Calculated properties

PW6B95-D3(BJ)//ωB97X-D3(BJ) predicts that the reactant complex of the gas-phase abstraction RuCl2(CO)3 + SiH3 → RuCl(CO)3 + SiH3Cl (doublet) (remark: not checked against measurements) has an enthalpy relative to the separated reactants at 298 K of -109.7 kJ mol⁻¹.
ωB97M-V//ωB97X-D3(BJ) predicts that an intermediate of the gas-phase silylation Rh(C2H4)2Cp + SiH4 → Rh(C2H4)2(SiH3) + CpH (singlet, containing the reactant's Rh–C bond and the product's Rh–Si bond but no other reacting bond) (remark: not checked against measurements) has an enthalpy relative to the separated reactants at 298 K of 83.4 kJ mol⁻¹.
PW6B95-D3(BJ)//ωB97X-D3(BJ) predicts that the reactant-side complex (Al(CH₃)₃ + SiH(OSiH₃)₃ → AlH(CH₃)₂ + Si(CH₃)(OSiH₃)₃, gas phase) (singlet; second reactant: a molecular model of a hydride; surface modeled: silica) (remark: not checked against measurements) has an enthalpy relative to the separated reactants at 298 K of -60.8 kJ mol⁻¹.
ωB97M-V//ωB97X-D3(BJ) predicts that the reactant complex of the gas-phase oxidative addition MoHCp(CO)2 + NH3 → MoH2(NH2)Cp(CO)2 (spin singlet) (remark: not checked against measurements) has an enthalpy relative to the separated reactants at 298 K of -124.3 kJ mol⁻¹.